Calculated properties

Formula; Symmetry; Method; Remark; Result
ScGa3O6; Cm; DFT (r2SCAN); -; "minimum first-shell coordination distance d_min of O 1.838 Å; largest O–ligand distance in the first coordination shell 2.072 Å"
CoRuTa₂; P4/mmm, #123; DFT-PBEsol; not the ground state; "average DOS within approximately ±0.2 eV of the Fermi level 1.099 states/eV per atom; average vF 2.811 10⁵ m/s; spin polarisation near the Fermi level -10.84 %; maximum atom-resolved spin moment 1.043 μB"
AlBi₂O₆Ti; P4/mmm, #123; SevenNet-l3i5 (machine-learned potential); -; compression modulus 182 GPa
Ag₃Ni; Pnnm, #58; PET-OMat-S (machine-learned potential); -; enthalpy of formation 0.17 eV/atom
Na₂NbO₆Ta; Amm2, #38; DFT-PBE; doubtful; direction-averaged hole mass mh (harmonic mean) 1.670 m₀
HfZr3O8; C2/c; MACE-MPA-0 (machine-learned potential); -; enthalpy of formation -3.54 eV/atom
BaSrHfTiO6; P4/nmm; DFT-PBE; -; E − E(F4̄3m ordering) 8.914 meV per atom
As₃MnO₁₃Pb₄; R3m, #160; PBE+U; -; magnetic moment per atom 0.19 μ_B/atom